Computed values

LiMgTiSbO₆ [R3, No. 146]; r2SCAN+U; incompressibility: 129 GPa